a-HfO2 (6.7 OH/nm²), reaction [C4H10O3Si]H* + Hf(NMe2)4 → [C4H10O3Si]Hf(NMe2)3* + HNMe2 (Hf(NMe2)4 = tetrakis(dimethylamido)hafnium) at a full inhibitor layer of butyltrihydroxysilane (bound by Si(nBu)(OH)3 + OH* → SiC4H11O3* + H2O; 4.2 per nm²), less one molecule per cell,, supercell area of 1.19 nm²
functional: r2SCAN+rVV10
remark: not checked against measurements; one patch of a glass that a learned potential made; the reference layer relaxed to a lower form
transition-state energy (relative to the separated reactants): -0.83 eV
activation barrier (from the adsorbed state): 0.15 eV
reaction energy (from the separated reactants to the adsorbed products): -1.93 eV
reaction energy (from the separated reactants to the separated products): -1.25 eV

pristine (100) surface of TiN, reaction LaCp3 → La(C5H5)2* + C5H5* (LaCp3 = tris(cyclopentadienyl)lanthanum) at a full inhibitor layer of aniline (bound by aniline → C6H6N* + ½ H2; 4.5 per nm²), less one molecule per cell,, supercell area of 1.78 nm²
functional: rev-vdW-DF2//r2SCAN+rVV10
remark: not checked against measurements; from a constrained structure, not a true saddle; its electronic state is in doubt; the inhibitors move aside, over an unknown barrier
transition-state energy (relative to the separated reactants): 4.66 eV
activation barrier (from the adsorbed state): 5.51 eV
shift of the transition-state energy by the inhibitor (inhibited less uninhibited surface, each at its best site): 5.19 eV

Cu (111), bare, reaction [C4H9O3P]H* + HfI4 → [C4H9O3P]HfI3* + HI at a full inhibitor layer of butylphosphonic acid (bound by BuPO3H2 → PC4H10O3* + ½ H2; 5.4 per nm²), supercell area of 1.48 nm²
functional: optB88-vdW//r2SCAN+rVV10
remark: not checked against measurements; from a constrained structure, not a true saddle
transition-state energy (relative to the separated reactants): 3.28 eV
activation barrier (from the adsorbed state): 3.80 eV

a-SiO2 (4.1 OH/nm²), reaction [C6H5O]* + Ru(tmm)(CO)3 → [C6H5O]Ru(tmm)(CO)2* + CO (Ru(tmm)(CO)3 = tricarbonyl(trimethylenemethane)ruthenium) at a full inhibitor layer of phenol (bound by phenol + OH* → C6H5O* + H2O; 4.1 per nm²), less one molecule per cell,, supercell area of 1.45 nm²
functional: HSE06-D3(BJ)//r2SCAN+rVV10
remark: not checked against measurements; from a constrained structure, not a true saddle; one patch of a glass that a learned potential made; the slab has a lower form
transition-state energy (relative to the separated reactants): 1.95 eV
activation barrier (from the adsorbed state): 2.62 eV

Ru (0001), bare, reaction HfCl4 → HfCl3* + Cl* at a full inhibitor layer of (dimethylamino)dimethyl(octyl)silane (bound by SiMe2(nOct)(NMe2) → SiC12H28N* + ½ H2; 1.9 per nm²), less one molecule per cell,, supercell area of 1.57 nm²
functional: optB88-vdW//r2SCAN+rVV10
remark: not checked against measurements; the inhibitors move aside, over an unknown barrier; the reference layer relaxed to a lower form; the top may be a constrained point on the way into the layer
transition-state energy (relative to the separated reactants): -0.70 eV
shift of the transition-state energy by the inhibitor (inhibited less uninhibited surface, each at its best site): 1.55 eV

W (110), bare, reaction Mo(cht)(CO)3 → Mo(cht)(CO)2* + CO* (Mo(cht)(CO)3 = tricarbonyl(cycloheptatriene)molybdenum) at a full inhibitor layer of ethanol (bound by EtOH → C2H5O* + ½ H2; 6.7 per nm²), supercell area of 1.48 nm²
functional: rev-vdW-DF2//r2SCAN+rVV10
remark: not checked against measurements; a higher saddle may lie on the way; other bonds change too; the inhibitors move aside, over an unknown barrier; the top is only an upper limit; the top may be a constrained point on the way into the layer
transition-state energy (relative to the separated reactants): 2.94 eV
shift of the transition-state energy by the inhibitor (inhibited less uninhibited surface, each at its best site): 8.16 eV